Calculated properties

compound & symmetry & theory & result \\
\hline
WInO$_4$ & C2/m & HSE06 & mean nearest-neighbour (NN) distance of indium for a coordination number of 6 2.141 Å \\
ordered InBr$_{0.6}$I$_{0.4}$ & C2/m & r2SCAN & mean nearest-neighbour (NN) distance of indium for a coordination number of 6 3.410 Å \\
InWN3 & P21/m & PBEsol & mean nearest-neighbour (NN) distance of indium for a coordination number of 6 2.413 Å \\
Sc$_6$In$_2$GaS$_3$ & C2/m & r2SCAN & mean nearest-neighbour (NN) distance of indium for a coordination number of 6 3.009 Å; mean nearest-neighbour (NN) distance of gallium for a coordination number of 6 2.967 Å \\
thortveitite-type indium disilicate & - & r2SCAN & mean nearest-neighbour (NN) distance of indium for a coordination number of 6 2.180 Å \\
YSc2AlInN5 & Cm & r2SCAN & mean nearest-neighbour (NN) distance of indium for a coordination number of 6 2.327 Å; mean nearest-neighbour (NN) distance of aluminum for a coordination number of 6 2.174 Å \\
Al$_3$InPAs$_3$ & Cm & r2SCAN & mean nearest-neighbour (NN) distance of indium for a coordination number of 6 2.774 Å; mean nearest-neighbour (NN) distance of aluminum for a coordination number of 6 2.629 Å \\
Ag$_2$InGaGeO$_6$ & C2 & HSE06 & mean nearest-neighbour (NN) distance of indium for a coordination number of 6 2.156 Å; mean nearest-neighbour (NN) distance of gallium for a coordination number of 6 2.014 Å \\
AlInNb2O8 & P2 & HSE06 & mean nearest-neighbour (NN) distance of indium for a coordination number of 6 2.136 Å; mean nearest-neighbour (NN) distance of aluminum for a coordination number of 6 1.955 Å \\
indium(III) bromide & C2/m & HSE06+D3 & mean nearest-neighbour (NN) distance of indium for a coordination number of 6 2.688 Å \\
ScInNb$_2$O$_8$ & P2 & r2SCAN & mean nearest-neighbour (NN) distance of indium for a coordination number of 6 2.169 Å; mean nearest-neighbour (NN) distance of scandium for a coordination number of 6 2.135 Å \\
In$_6$S$_2$Se$_2$Te$_5$ & C2/m & r²SCAN+D3(BJ) & mean nearest-neighbour (NN) distance of indium for a coordination number of 6 2.903 Å \\
InGaAt6 & C2 & r²SCAN+D3(BJ) & mean nearest-neighbour (NN) distance of indium for a coordination number of 6 3.019 Å; mean nearest-neighbour (NN) distance of gallium for a coordination number of 6 2.905 Å \\
ordered In$_{0.5}$Ga$_{2.5}$Te$_2$ & Cm & r2SCAN & mean nearest-neighbour (NN) distance of indium for a coordination number of 6 3.004 Å; mean nearest-neighbour (NN) distance of gallium for a coordination number of 6 2.954 Å \\
OsInO$_4$ & P2$_1$/c & PBEsol & mean nearest-neighbour (NN) distance of indium for a coordination number of 6 2.171 Å \\